Task: estimate the PBEsol result for CoS2 (space group Pa-3) (spins alternating (001) planes).
Answer: magnetic moment 0.00 μB per atom
In the lab, CoS2 (Pa-3) shows a saturation moment per atom of 0.28 μB (ground state).

Task: estimate the vdW-DF result for MnPTe3 (space group C2/m).
Answer: magnetic moment 0.00 μB per atom

Q: What does PBE give for VHI (space group P6_3/mmc)?
A: The magnetic moment is 1.00 μB per atom.

Q: What does PBEsol give for CoAgCu2 (space group Pmm2)?
A: The magnetic moment is 0.39 μB per atom.